- the transition state of the gas-phase protolysis Ta(CH3)(OH)2Cl2 + H2O → Ta(OH)3Cl2 + CH4, singlet path: ωB97X-D3(BJ) magnitude of the imaginary frequency 1321 cm-1, Ta-H distance (additional bond between the two reactants) 2.05 Å, Ta-H Mayer bond order (additional bond between the two reactants) 0.13, total Hirshfeld charge on the first reactant's atoms 0.01 e
- the transition state of the gas-phase protolysis BCl3 + CH3C(O)OH → BCl2OC(CH3)(O) + HCl, singlet path: ωB97X-D3(BJ) magnitude of the imaginary frequency 330 cm-1, total Hirshfeld charge on the first reactant's atoms -0.13 e